Calculated properties

formula  space group  case  method  remark  substitution energy [eV]
ordered Sn0.25Si0.75C  No. 215  Bi substitutional on Sn, 1 of 8 replaced  r2SCAN+D3(BJ)  doubtful  3.16
GeBi2Sb2Te7  No. 156  Ti substitutional on Sb (site 2 of 2), 1 of 6 replaced  vdW-DF2  doubtful: it includes the strain energy of another functional's geometry  -0.91
NbWSe2Te2  P3m1  Sb substituting for Te (next to 3 Nb), 1 in 8  vdW-DF  doubtful: it includes the strain energy of another functional's geometry  1.09
NbO  Pm-3m  Bi substituting for Nb, 1 in 12  r2SCAN meta-GGA  -  4.84
ordered Zr0.5Ti0.5O2  No. 51  Nb substitutional on Ti, 1 of 8 replaced  GGA-PBEsol  -  1.22
ZnI2  -  Se substitutional on I in a sheet, 1 of 24 replaced  PET-OMat-S (machine-learned potential)  -  1.22
InGa2N3  No. 146  As substitutional on N (site 1 of 4), 1 of 12 replaced  optB88-vdW  doubtful: it includes the strain energy of another functional's geometry  1.65
HfZrTi2Si8  Cm  V substituting for Ti, 1 in 4  r2SCAN meta-GGA  -  1.06
Fe  No. 225  substitutional Ni dopant, 1 of 27 replaced  DFT-LDA  doubtful: it includes the strain energy of another functional's geometry  0.22
VSe2  No. 164  As substitutional on Se, 1 of 18 replaced  DFT-LDA  doubtful: it includes the strain energy of another functional's geometry  0.99
GeBi2Te4  No. 166  Sb substitutional on Te (6-fold site), 1 of 16 replaced  r2SCAN+rVV10  doubtful: it includes the strain energy of another functional's geometry  1.07
ordered Ge0.3Si0.7  No. 8  As substitutional on Si (site 6 of 7), 1 of 21 replaced  GGA-PBE  -  0.50